Simulation summary

Crystal	Symmetry	System	Functional	Remark	Result
SiC2N4	Pn-3m	at 1 GPa	r²SCAN	-	theoretical minimum direct band gap 4.852 eV
Al2PtPd	P4/mmm	lattice parameters set to Mg2PtPd values	optB88-vdW	-	DOS within ~0.2 eV of EF 0.382 states/eV per atom; ⟨vF⟩ 7.536 10⁵ m/s
In3Ga3As2P4	Pmm2	-	GGA-PBEsol	without LO-TO splitting	ω_max(Γ) 348 cm^-1
CrNi2Ag	P4/mmm	at 10 gigapascals	GGA-PBEsol	-	lowest optical phonon frequency at Γ (imaginary shown as negative) 119.1 cm^-1
YZr2N3	I4/mmm	-	r²SCAN	-	average volume per atom 12.8 A^3/atom
Ba2SrAg	P4mm	-	PET-OMAD-S (machine-learned potential)	-	average volume per atom 42.9 A^3/atom
Hf8Ga2SiGe	P422	-	HSE	-	average volume per atom 19.5 A^3/atom
Cd4ZnSe2Te3	Imm2	-	r²SCAN	-	average volume per atom 31.2 A^3/atom